Q: What does r²SCAN give for Sr2Ag4In5 (space group Fmmm)?
A: The CIELAB lightness L* is 83, the redness (a*) is -1, the yellowness (b*) is 1 and the CIELAB chroma C* is 2.

Q: What does r2SCAN+rVV10 give for TlBr2F (space group C2/m)?
A: The mdh* is 5.2 mₑ, the valence band effective density of states Nv at room temperature is 3e+20 cm^-3 and the ΔE(VB1–VB2) is 0.03 eV.

Task: estimate the r²SCAN result for TiZn2Si (space group P4/mmm).
Answer: Drude plasma frequency 5.22 eV, Fermi velocity vF (rms) 7.56 ×10⁵ m/s, product of resistivity and mean free path 14.6 ×10⁻¹⁶ Ω m², minimum plasma energy ħω_p 4.47 eV, max. plasma freq. 5.56 eV and electrical resistivity times electron mean free path (ρ·λ) for transport along the best axis 13.1 ×10⁻¹⁶ Ω m²

Task: estimate the r2SCAN+U result for Mg3MnO4 (space group I4/mmm, No. 139).
Answer: shear modulus 111 GPa, Young's modulus E 271 GPa, Poisson's ratio 0.22, D_calc 4.06 g/cc, incompressibility K 163 GPa and universal elastic anisotropy index 0.19

Task: estimate the r2SCAN+rVV10 result for Sr2GaGeAs (space group P21/m, No. 11).
Answer: B/G ratio 1.82, speed of longitudinal sound waves 3.81 km/s, sound velocity vT (shear mode) 2.14 km/s, average sound velocity 2.39 km/s, Debye temperature (ΘD) 231 K and minimum lattice thermal conductivity κ_min 0.48 W/m-K

Task: estimate the HSE06 result for C9H12Cu2N8O3 (space group P-1, No. 2).
Answer: calculated min. direct gap 3.98 eV

Q: What does HSE06 give for BaMo3Se3 (space group P63/m, No. 176)?
A: The calculated E_gap is 0.00 eV.

Q: What does r2SCAN+U give for Mg14FeVO16 (space group Pmmm, No. 47)?
A: The CBM effective mass is 8.10 mₑ.